compound, space group, system, method, remark, highest Γ-point phonon frequency [cm-1]
Zr3MgN, #47, under an applied pressure of 12 GPa, HSE06, without LO-TO splitting, 642
Ga3N2As, #186, -, r2SCAN, without LO-TO splitting, 637
Rb2LiIrI6, P-3m1, at 1 GPa, PBEsol, without LO-TO splitting, 266
SnGaAgO4, #82, -, SevenNet-0 (machine-learned potential), without LO-TO splitting, 707
Ru2CaGeAs, #107, -, PBEsol, without LO-TO splitting, 287
Pt2TiZrSi2, #115, -1.5% (001) biaxial strain, PBEsol, without LO-TO splitting, 345
Rh2CuZn3, Cmmm, on the lattice of Rh2AgZn3, SevenNet-l3i5 (machine-learned potential), without LO-TO splitting, 202
Sn2O, #164, -, PET-MAD-S 1.6 (machine-learned potential), without LO-TO splitting, 158
SrH2PbO2BrCl, Cm, -, r2SCAN, without LO-TO splitting, 3766
In3Al2AsSb4, R3m, +2% biaxial strain in the (10-10) plane, SevenNet-0 (machine-learned potential), without LO-TO splitting, 291
ZnCu2GeTe4, #121, "-4.5% [110] uniaxial strain, lateral dimensions fixed", MACE-MPA-0 (machine-learned potential), without LO-TO splitting, 212
FeMnLaGe2, #119, cell parameters taken from LaMnFeSi2, r2SCAN, "doubtful: a control may not isolate what it is meant to, or may not be quite as described; without LO-TO splitting", 274
InGaAlN3, P3m1, -, PBEsol, without LO-TO splitting, 741
ZrSrAs2O8, #12, under an applied pressure of 4 GPa, r2SCAN, without LO-TO splitting, 953
V2HfB6, #191, -, MACE-MPA-0 (machine-learned potential), without LO-TO splitting, 999
BeCdZn2S4, I-42m, -, PET-OMat-S (machine-learned potential), without LO-TO splitting, 509